Calculated properties

When the reaction Al(C2H5)(Cp)* → Al(Cp)* + C2H5* on Al/Cu-terminated θ-CuAl2(101) is calculated with RPBE//rev-vdW-DF2 (remark: this method puts whole depositions too far uphill), the reaction energy for separately adsorbed reactants and products is -0.48 eV.
We ran LDA on a GaSe-type Ga2SeTe bilayer in AbbA CbbC stacking with the layers facing each other through their Se planes, each layer Se-Ga-Ga-Te from the interface outward (sites labeled bottom to top, uppercase for anions and lowercase for cations) (remark: not checked against measurements) and found that its energy of the valence band top measured from the vacuum level above is -5.056 eV and its CB edge position vs. top vacuum level is -4.115 eV.
We ran PBEsol on site-exchange disorder in cubic RuAl (#221) (long-range order parameter S = 0.75 (S = 1 fully ordered, S = 0 fully random), ferromagnetic starting moments) and found that its minimum Al–Al nearest-neighbor distance is 2.56 angstrom, its minimum Al–Ru nearest-neighbor distance is 2.44 angstrom and its minimum Ru–Ru nearest-neighbor distance is 2.44 angstrom.
When Ba on Hf's site next to Ta on Hf's site in monoclinic HfO2 (P21/c) (net spin 1 μB at charge +2 and 0 μB at charge +1) is calculated with HSE06 (remark: the host itself traps this carrier about as well), the trap level E_t − E_v (+/2+) is 0.54 eV and the trap depth E_c − E_t (+/2+) is 5.18 eV.